Computed values

Formula  Space group  System  Method  Remark  ²⁷Al principal hyperfine constant A_ii (smallest in magnitude) [MHz]  Aluminum-27 A-tensor principal value ranked second by magnitude [MHz]  Largest-magnitude principal component of A(²⁷Al) [MHz]
tetragonal strontium titanium oxide  I4/mcm, tetragonal  Al(Ti) center, charge 0, spin 1/2, about C1 symmetry, nucleus: Al with 6 O at 1.88 to 1.95 Å, part of the defect, 1.92 Å from the atom with the most spin  HSE  this charge is never the stable one; some of the distortion may be the host's own; the isotropic part lacks core polarization  -17.4  -19.8  -20.0
c-elemental silicon  -  Al(Si)–O(i), charge 0, spin 1/2, about Cs symmetry, nucleus: Al with 1 O at 1.69 Å and 3 Si at 2.39 to 2.55 Å, part of the defect, 2.55 Å from the atom with the most spin  HSE  this charge is never the stable one; probably depends on the cell's size; sensitive to the k-mesh; the isotropic part lacks core polarization  20.3  -32.1  -33.1